Calculated properties

1. delafossite CoCuO$_{2}$ (#166): r2SCAN+U magnetic moment per atom 0.00 μ_B/atom
2. Lu$_{2}$Sb$_{2}$Zr (#129): r2SCAN+rVV10 ρ 8.86 g/cm3, energy relative to competing phases 6 meV atom⁻¹, cohesive energy per atom 5.15 eV atom⁻¹, density of states at the Fermi level 0.43 per eV per atom
3. AsLiMg (#216): r2SCAN+rVV10 calculated band-gap energy 1.71 eV
4. Ba$_{2}$HfO$_{6}$Pb (#225): r2SCAN meta-GGA magnetic moment per atom 0.00 μ_B/atom
5. YbHfO3 (Pnma): r2SCAN meta-GGA bulk modulus B$_{0}$ 178 GPa
6. Na$_{2}$S$_{5}$ (#148): r2SCAN meta-GGA ρ 1.73 g/cm3, cohesive energy per atom 2.93 eV atom⁻¹ [experimental value: Na2S5 (Pnma): density = 2.08 g/cm³]
7. HfNa$_{2}$Se$_{3}$ (#12): r2SCAN+rVV10 magnetic moment per atom 0.00 μ_B/atom
8. BiClS (#59): r2SCAN+rVV10 ρ 5.53 g/cm3, cohesive energy per atom 3.08 eV atom⁻¹ [experimental value: BiClS (Pnma): density = 6.04 g/cm³ (298 K, X-ray)]
9. Li$_{2}$SnTe$_{2}$ (#164): r2SCAN+rVV10 volume per atom 26.6 Å³ per atom
10. AlF$_{6}$Li$_{3}$ (#146): DFT (PBEsol) magnetic moment per atom 0.00 μ_B/atom
11. Ba$_{3}$Cl$_{2}$O$_{5}$W (#44): r2SCAN, for one domain at 0 K magnitude of the longitudinal piezoelectric coefficient d$_{33}$ along c 38.2 pC/N
12. Br$_{6}$Cs$_{2}$GePb (#11): r2SCAN meta-GGA magnetic moment per atom 0.00 μ_B/atom
13. Al$_{2}$CuLi (#225), pair: Al Li: a learned potential minimum MLIP antisite pair formation energy (cells relaxed with the MLIP, not with DFT) 0.84 eV, MLIP energy of the most stable alternative ordering relative to the crystal (smallest cells, or any cell if clearly below the crystal, relaxed with the MLIP but not DFT) 89 meV atom⁻¹
14. B$_{2}$RhRuY (#43): DFT (PBE) magnetic moment per atom 0.00 μ_B/atom
15. Li$_{2}$P$_{3}$TlZn$_{2}$ (#44): r2SCAN meta-GGA ρ 4.99 g/cm3, cohesive energy per atom 2.70 eV atom⁻¹
16. NiAs-type STi: r2SCAN+rVV10 magnetic moment per atom 0.00 μ_B/atom